{"formula": "W3Ta", "sg": "Immm, no. 71", "case": "-1.5% biaxial strain parallel to (100)", "xc": "DFT-r2SCAN", "cell volume per atom [Å3/atom]": 16}
{"formula": "RhTi2", "sg": "I4/mmm, no. 139", "case": "at a pressure of 2.5 GPa", "xc": "PET-OMat-S (machine-learned potential)", "cell volume per atom [Å3/atom]": 15}